r2SCAN+rVV10 run on HfZrH4 [C2/m], (010) slab, 3.5 Å thick layer finished: density of states within about 0.2 eV of the Fermi energy = 0.416 states/eV per atom
PBE run on PdSeS [Pca2_1] (remark: doubtful) finished: density of states within about 0.4 eV of the Fermi energy = 0.150 states/eV per atom
PBEsol run on NaLiNb2O6 [R3] finished: theoretical density = 4.559 g cm⁻³, average nearest-neighbour interatomic distance = 1.957 angstrom, lattice parameter a = 5.337 angstrom, c-axis lattice parameter = 13.81 angstrom, mean Nb–neighbor distance (6 nearest neighbors) = 1.998 angstrom
PBE run on WMoO6 [Amm2], substitutional vanadium impurity at the Mo site, 1 out of 4 finished: substitutional energy = 0.94 eV
PBE run on phenacite-type germanium(IV) nitride, (0001) slab, 7.7 Å thick layer finished: electron affinity (EA) = 5.07 eV
r2SCAN run on Ni3Al2Sb2 [Cm], (010) slab, 9.8 Å thick layer finished: calculated band gap = 0.00 eV
PBE+D3(BJ) run on Hf3SSe3Te2 [Cm], sheet, 2 layers finished: density of states within about 0.2 eV of the Fermi energy = 0.163 states/eV per atom
PBEsol run on LaFeSi [P4/nmm], Cr substituting for Fe, 1 in 8 finished: lattice parameter a = 4.054 angstrom, c-axis lattice parameter = 7.059 angstrom, average distance from the dopant site to its 4 nearest neighbors = 2.402 angstrom, atomic volume change ΔΩ/Ω0 = 0.786 %
MACE-MPA-0 (machine-learned potential) run on Ba2Mg [I4/mcm] (remark: without LO-TO splitting) finished: top zone-centre optical mode = 129 cm-1
PBEsol run on Bi2Sb2SeTe5, neutral Se-on-Bi antisite (next to 1 Se and 5 Te) in a sheet, 20-atom cell finished: thickness between the outermost atoms = 7.368 angstrom, average outward relaxation of the first-neighbor shell around the defect = 0.063 angstrom, maximum host-atom displacement = 0.728 angstrom
r2SCAN+rVV10 run on Zr2N [P42/mnm], Sn substituting for Zr, 1 in 16 (remark: doubtful: it includes the strain energy of another functional's geometry) finished: substitutional energy = 2.92 eV
HSE06@PBE run on silicon dioxide [Cc], (010) slab, 13.2 Å thick layer finished: electron affinity (EA) = 4.41 eV; vs measured: SiO2 (amorphous): electron affinity = 0.9 eV (300 K, approximate)
PBEsol run on Ga2Al2P3Cl3 [C2] finished: formation energy = -0.58 eV atom⁻¹
LDA run on HfSTe, substitutional Bi impurity at the Te site (BiTe) in a sheet, 14.3% Bi doping finished: density of states within about 0.4 eV of the Fermi energy = 0.309 states/eV per atom
LDA run on GeBi2I2 [R-3m] finished: bulk modulus B0 = 30 GPa
PW91 run on Y2Sc2InN5 [C2/m], neutral Sc-on-Y antisite (ScY), 30-atom cell, μi = μi(pure element) (remark: doubtful: it includes the strain energy of another functional's geometry) finished: E_form = -0.48 eV